First-principles data

[PBEsol] ScN (space group Fm-3m), in shear on (110) along [1-10], other stresses relaxed (remark: the same calculation in r2SCAN missed its lab check; in r2SCAN an instability sets in before the peak): ideal shear strength (first maximum of the true stress) = 23.8 GPa
[DD-RSH-CAM] tetragonal barium titanate (space group P4mm, no. 99), Pd_{i} (remark: the perfect host is probably unstable at 0 K; a lower state may be missing; this method missed its lab check on levels): E_ZPL (hole capture, initial charge +1) = 3.40 eV, Franck-Condon shift d_FC for capture of a hole by a center of charge +1 = 1.42 eV, average phonon energy for hole capture in charge state +1 = 65 meV, lower bound to the Huang-Rhys S factor for hole capture at a centre in charge state +1 = 21.9, classical barrier for nonradiative hole capture in charge state +1 = 0.69 eV, peak photon energy emitted if hole capture by the +1 charge state is radiative = 1.98 eV
[PBEsol ΔSCF on HSE06 geometries] slab of GaN with SiO2-covered polar faces, O atom (bonded to 1 Si at 1.59 Å and 1 Ga at 1.81 Å with an angle of 125°; 4.3 Å from the defect's centre; 1.0 Å into the amorphous SiO2 from the interface at the Ga face (0001) of GaN) at an N vacancy with added O (charge -1; 1.4 Å into the GaN from the interface at the Ga face (0001) of GaN) in a stack (remark: atoms' shifts narrowly missed their lab check; one small model of the interface): E_B − ⟨E_B⟩ for O 1s (average taken inside the amorphous SiO2 without the defect) = -2.04 eV, initial-state contribution to the O 1s core-level shift relative to the mean line position inside defect-free amorphous SiO2 = -1.02 eV, O 1s CLS, screening part (ref. mean line inside defect-free a-SiO2) = -1.02 eV
[HSE06 on r2SCAN geometries] a-InGaZnO4 cooled at a rate of 3 × 10¹² K/s, O atom (bonded to 1 In, 1 Ga and 1 Zn; 2.50 Å from the defect) at an O vacancy (charge +2; the missing O was bonded to 1 In, 1 Ga and 1 Zn; nearest metals In at 2.1 Å, Ga at 2.4 Å, Zn at 2.7 Å, Ga at 3.6 Å and Ga at 3.7 Å) (remark: such values missed their lab check; a learned potential made the glass; includes a lasting rearrangement of the glass): ¹⁷O quadrupolar coupling constant C_Q = 5.36 MHz
[HSE06 ΔSCF] Hf0.5Zr0.5O2/SiO2 gate stack on Si(001), Hf atom (bonded to 5 O at 1.91 to 2.21 Å and 1 H at 2.35 Å; bonded to the added H; 2.9 Å into the amorphous Hf0.5Zr0.5O2 from the SiO2/Hf0.5Zr0.5O2 interface nearest the channel's lower face) at interstitial H (charge -1; 4.7 Å into the amorphous Hf0.5Zr0.5O2 from the SiO2/Hf0.5Zr0.5O2 interface nearest the channel's lower face) in a stack (remark: atoms' shifts narrowly missed their lab check; one small model of the interface; without the defect, a final state kept from drawing electrons into an empty level; a final state kept from drawing electrons into an empty level; the frozen core made Hf's shifts 21% too large in test molecules): Hf 4f core-level shift relative to the same atom in the defect-free structure = -0.13 eV
[LAK on r2SCAN geometries] GaAs (F-43m) with Sn on 6.25% of the As sites (1.4×10²¹ cm⁻³), periodic array of neutral dopants, at the undoped r2SCAN lattice, no spin-orbit coupling (remark: the same calculation in HSE06 missed its lab check): upward shift of the absorption onset energy = 0.325 eV
[PBEsol] perovskite-type PbTiO3 in which zirconium replaces 4 of the titanium atoms in 8 formula units, single SQS, fully relaxed, space group Cc, pseudocubic a ≤ b ≤ c (remark: not checked against measurements; includes local shifts around the defects): mean Ti polar displacement ⟨u_a⟩ = 0.110 angstrom, average polar displacement of Ti along b = 0.193 angstrom, mean Ti polar displacement along the c axis = 0.193 angstrom
[LAK on r2SCAN geometries] cubic SrTiO3 (Pm-3m) doped with Y on 3.7% of the Sr sites (6.2×10²⁰ cm⁻³), periodic dopants in the neutral charge state, lattice vectors of the r2SCAN-relaxed undoped host, spin-orbit effects omitted (remark: the same calculation in HSE06 missed its lab check; forms that distort the whole host were lower): computed change in E_g with doping (host-like valence edge to host-like conduction edge) = 0.063 eV
[PBEsol on r2SCAN geometries] an extra Rh atom in amorphous silicon oxycarbide with 9% C and no H, charge +1, mean over cells (remark: not checked against measurements; the glass is a bond-switching model; an electronic state is unsure): migration barrier over 10 Å from the lowest-energy site = 1.98 eV
[LAK on r2SCAN geometries] amorphous In-Zn oxide (In:Zn = 2:1), O atom (bonded to 3 In and 1 Zn; 3.59 Å from the defect) at an O vacancy (charge +2; the missing O was bonded to 4 In; nearest metals In at 2.4 Å, In at 2.4 Å, In at 2.7 Å, In at 2.9 Å and Zn at 3.6 Å) (remark: such values missed their lab check; a learned potential made the glass): ¹⁷O quadrupolar coupling constant C_Q = 1.54 MHz
[HSE06//r2SCAN+rVV10] initially adsorbate-free p(2×2) buckled-dimer Si0.5Ge0.5(100), bearing 6.5 adsorbed H atoms per nm², removal of one surface atom as SiH(g), cell area 1.23 nm² (remark: not checked against measurements; an upper bound; one random arrangement of the alloy): lowest removal energy found among the sites, with any ligands supplied by the surface = 6.19 eV
[HSE06] Si self-diffusion in bulk diamond-cubic Si, defect charge 0 (remark: not checked against measurements; not relaxed in its magnetic state): activation enthalpy of diffusion, including any defect formation enthalpy = 4.50 eV
[LDA] polar Pca2₁ ZrO2 with cation-site fractions of 6.25% Ge and 6.25% Ti, 0 GPa, Zr28Ge2Ti2O64 quasirandom supercell, single configuration (remark: not checked against measurements; uncertain, as one strain is very soft): polycrystalline bulk modulus in the Hill approximation = 192 GPa, G_H = 93 GPa
[r2SCAN+rVV10] bare (100) face of MgO, surface Mg atom (bonded to 3 O, and to F of the adsorbate; 0.6 Å above the adsorbate-free surface's top heavy atom) beside reacted XeF2 (split into Xe (with no bond to the surface) and 2 × F (on Mg)), coverage = 0.71/nm2 (remark: other products may be lower): Mg-O bond length (min) = 1.97 angstrom, longest Mg–O bond = 2.10 angstrom, substrate–adsorbate bond distance d(Mg–F) = 1.96 angstrom
[RPBE//rev-vdW-DF2] Si2H6* splitting into 2 SiH3* on Si-terminated NbSi2(10-12) precovered with 13.7 Si per nm², A = 1.53 nm² (remark: the layer has a lower arrangement that the search missed; the reactant is unbound in this method, so this means little): E_a from the adsorbed reactant = 1.16 eV
[r2SCAN] zinc-blende gallium arsenide, Zn_{Ga}–V_{Ga} pair, in the lowest-lying minimum on its diffusion path (remark: the pair may not be bound; a rival form or path lies close; this method missed its lab check): algebraically smallest eigenvalue of P_ij, the elastic dipole tensor, in the -4 charge state with E_F at the valence-band edge (positive if the crystal expands) = -5.6 eV, elastic dipole tensor, middle principal component, q = -4, E_F at VBM, positive if the defect expands the lattice = -5.0 eV, largest eigenvalue of the defect force-dipole tensor at charge -4, with the Fermi level at the valence band edge (positive when the defect expands the lattice) = -4.8 eV